Simulation summary

With HSE06-D3(BJ)//r²SCAN+rVV10, we obtain for the etch step (*Ge)2(*SiCl)SiCl + HCl(g) → (*Ge)(*SiCl)SiCl2 + *GeH (HCl breaking the Si-Ge back bond; Ge in place of two of the site's Si neighbours) on Si(100)-(2×1):Cl with one Cl per dimer atom (1.18 nm² slab model) (remark: not checked against measurements) an initial-state adsorption energy E$_{ad}$ (negative for binding) of -0.16 eV and an energy of the product state with respect to the non-interacting reactants of 0.31 eV. Calculations on the reaction O-H* + AlCl3 → O-AlCl2* + HCl (first ligand exchange) on hydroxylated monoclinic HfO2(-111), with 2.3 terminal OH and 2.3 bridging OH per nm² (lateral cell size 1.31 nm²) with rev-vdW-DF2//r²SCAN+rVV10 (remark: not checked against measurements; other bonds change too) yield a reactant E$_{ad}$ (negative for exothermic adsorption) of -3.04 eV and an E$_{rxn}$ (non-interacting reactants to non-interacting products) of -1.79 eV. Calculations on the reaction O-Sn(NMe2)3* + OH → O-Sn(NMe2)2(NMeCH2)* + H2O (hydrogen abstraction by a radical; following O-H* + Sn(NMe2)4 → O-Sn(NMe2)3* + HNMe2; the grafted Sn is bonded to one O of the surface) on α-cristobalite SiO$_{2}$(101) terminated by 4.9 non-geminal single silanol groups per nm² (lateral cell area of 1.63 nm²) with RPBE//r²SCAN+rVV10 (remark: not checked against measurements; the surface has already gained unpaired spins) yield a pre-reaction adsorption energy, negative when bound of -1.46 eV. Calculations on the reaction GaCH3(g) + H* → GaH(CH3)* (insertion in a surface bond) at a surface N atom on H-terminated GaN(000$\bar{1}$) (3/4 ML H, 1.05 nm² supercell) with RPBE//r²SCAN+rVV10 (remark: not checked against measurements) yield a pre-reaction adsorption energy, negative when bound of -0.47 eV and an overall reaction energy, from the separated reactants to the product of -0.57 eV. Calculations on the reaction O-AlMe2* + O → O-AlMe(CH2)* + OH (hydrogen abstraction by a radical; following O-H* + AlMe3 → O-AlMe2* + CH4; the grafted Al is bonded to one O and one OH of the surface) on hydroxylated alpha-Al$_{2}$O$_{3}$ (0001) surface with 15.3 bridging OH groups per square nanometre (lateral cell area of 1.37 nm²) with HSE06-D3(BJ)//r²SCAN+rVV10 (remark: not checked against measurements) yield a pre-reaction adsorption energy, negative when bound of -0.06 eV, a reaction energy with both reactants and products at infinite separation of -0.16 eV, a reaction energy at the most stable site found, from separated reactants to separated products of -0.20 eV, an energy change from separated reactants to products still adsorbed on the surface of -0.56 eV and an energy of desorption of the gaseous product of 0.41 eV. With r²SCAN+rVV10, we obtain for the reaction SiCl2(g) + H* → SiHCl2* (insertion in a surface bond) at a surface Si atom on H-covered 4H-SiC(0001) (0.98 nm² cell) (remark: not checked against measurements) a pre-reaction adsorption energy, negative when bound of -0.32 eV and an overall reaction energy, from the separated reactants to the product of -1.33 eV. With r²SCAN+rVV10, we obtain for the reaction NH3(g) + CH3* → NH2* + CH4(g) (exchange with a surface group; the molecule's H atom bonds to the surface group's C atom, and the rest of the molecule stays on the surface) at a surface Al atom next to N on otherwise clean GaN(10$\bar{1}$0) surface (neighbouring N atom carrying H, lateral cell area 1.32 nm²) (remark: not checked against measurements) a pre-reaction adsorption energy, negative when bound of -1.73 eV, a reaction energy with both reactants and products at infinite separation of -0.91 eV, an energy change from separated reactants to products still adsorbed on the surface of -1.18 eV and an energy of desorption of the gaseous product of 0.26 eV. With HSE06-D3(BJ)//r²SCAN+rVV10 with a ωB97M-V cluster correction, we obtain for the reaction SiH3CH3(g) → SiH2CH3* + H* (dissociative adsorption) at two bonded surface atoms (bare Ge and bare Ge) on Si(110) surface with its remaining dangling bonds terminated by H (lateral cell area of 1.25 nm²) (remark: not checked against measurements) a pre-reaction adsorption energy, negative when bound of -0.50 eV and an overall reaction energy, from the separated reactants to the product of -1.87 eV. Calculations on the reaction O-H* + In(NMe2)3 → O-In(NMe2)2* + HNMe2 (first ligand exchange) on OH-covered bixbyite In$_{2}$O$_{3}$(111), bridging OH site density 3.4 per nm² (lateral cell area of 1.78 nm²) with RPBE//r²SCAN+rVV10 (remark: not checked against measurements) yield a pre-reaction adsorption energy, negative when bound of -0.13 eV and a reaction energy at the most stable site found, from separated reactants to separated products of -0.68 eV. Calculations on the reaction SiH4(g) + H* → SiH3* + H2(g) (exchange with a surface group; the molecule's Si atom gives one of its own H atoms to the leaving group, and takes the surface's) at a surface Ge atom on H-covered Ge(110) (1.36 nm² cell) with r²SCAN+rVV10 (remark: not checked against measurements) yield a pre-reaction adsorption energy, negative when bound of -0.13 eV, a reaction energy with both reactants and products at infinite separation of -0.23 eV, an energy change from separated reactants to products still adsorbed on the surface of -0.26 eV and an energy of desorption of the gaseous product of 0.03 eV. With RPBE//r²SCAN+rVV10, we obtain for the reaction AsH3(g) → AsH2* + H* (dissociative adsorption; AsH2 goes to the Ga atom and H to the As atom) at two top atoms that surface each other across a trough (bare Ga and bare As) on clean GaAs(110) (1.35 nm² cell) (remark: not checked against measurements) a pre-reaction adsorption energy, negative when bound of -0.03 eV and an overall reaction energy, from the separated reactants to the product of 0.17 eV. With HSE06-D3(BJ)//r²SCAN+rVV10, we obtain for the reaction N-AlMeCl* + NH3 → N-AlCl(NH2)* + CH4 (co-reactant's ligand exchange; following N-H* + AlMe2Cl → N-AlMeCl* + CH4; the grafted Al is bonded to one N and two NH2 of the surface) on NH$_{2}$/NH-terminated β-Si$_{3}$N$_{4}$(0001) (6.0 NH$_{2}$ nm⁻², 6.0 NH nm⁻²) (lateral cell area of 1.50 nm²) (remark: not checked against measurements) a pre-reaction adsorption energy, negative when bound of -0.39 eV, a reaction energy with both reactants and products at infinite separation of -0.97 eV, an energy change from separated reactants to products still adsorbed on the surface of -1.15 eV and an energy of desorption of the gaseous product of 0.18 eV. Calculations on the reaction O-H* + Hf(NMe2)4 → O-Hf(NMe2)3* + HNMe2 (first ligand exchange) on AlN(10$\bar{1}$0) with OH on every surface Al and H on every surface N, one per atom (lateral cell area of 0.93 nm²) with rev-vdW-DF2//r²SCAN+rVV10 (remark: not checked against measurements) yield a pre-reaction adsorption energy, negative when bound of -1.11 eV, a reaction energy with both reactants and products at infinite separation of -1.40 eV, a reaction energy at the most stable site found, from separated reactants to separated products of -1.56 eV, an energy change from separated reactants to products still adsorbed on the surface of -2.43 eV and an energy of desorption of the gaseous product of 1.03 eV. With RPBE//r²SCAN+rVV10, we obtain for the ligand transfer F* + SiCl4 → Cl* + SiFCl3, which hands Cl to the added Al atom (originally bonded to 5 F; already with 2 Cl in place of as many F) on AlF$_{3}$/α-AlF$_{3}$(01$\bar{1}$2) with one AlF$_{3}$ unit added (A = 1.92 nm² per surface cell) (remark: not checked against measurements) a binding energy of the reactant on the surface before reaction (negative if bound) of 0.52 eV.